Simulation summary

Within GGA-PBE, Sr₂OBr₂ (Cmmm) (remark: without LO-TO splitting) is found to have a highest Γ-point phonon frequency of 380 cm-1.
TiSi (Cmmm) (+0.5% biaxial strain in the (010) plane) was studied in optB86b-vdW (remark: without LO-TO splitting), where its highest Γ-point phonon frequency equals 354 cm-1.
Within PET-OMat-S (machine-learned potential), ordered CuCl₀.₈Br₀.₂ (I4/mmm) (remark: without LO-TO splitting) is found to have a highest Γ-point phonon frequency of 224 cm-1.
Within GGA-PBE, B2 TiFe (under biaxial strain of +3.6% in the (001) plane, other dimensions fixed) (remark: without LO-TO splitting) is found to have a highest Γ-point phonon frequency of 211 cm-1.
Within GFN1-xTB (tight binding), ordered Sn₀.₅Ge₀.₅ (Pmma) (applied [100]–[010] shear of +0.75%) (remark: without LO-TO splitting) is found to have a highest Γ-point phonon frequency of 228 cm-1.
Ta₂Cu (P4/mmm) was studied in PET-OMat-S (machine-learned potential) (remark: without LO-TO splitting), where its highest Γ-point phonon frequency equals 236 cm-1.
Within GGA-PBE, ScInSi₂O₇ (C2) (remark: without LO-TO splitting) is found to have a highest Γ-point phonon frequency of 1107 cm-1.
ordered In₀.₅Ga₀.₅Sb (P3m1) was studied in GGA-PBE (remark: without LO-TO splitting), where its highest Γ-point phonon frequency equals 197 cm-1.
An ultrathin sheet of PbZnSe₂ was studied in PET-OMat-S+D3(BJ) (machine-learned potential) (remark: without LO-TO splitting), where its highest Γ-point phonon frequency equals 241 cm-1.
Within SevenNet-l3i5 (machine-learned potential), Pb₃In₂O₅F₂ (I4/mmm) (remark: without LO-TO splitting) is found to have a highest Γ-point phonon frequency of 601 cm-1.
Within PET-MAD-S 1.6 (machine-learned potential), Sn₂SbI (P4/mmm) (remark: without LO-TO splitting) is found to have a highest Γ-point phonon frequency of 118 cm-1.
Ga₂AlP₂N (P3m1) was studied in MACE-MPA-0 (machine-learned potential) (remark: without LO-TO splitting), where its highest Γ-point phonon frequency equals 578 cm-1.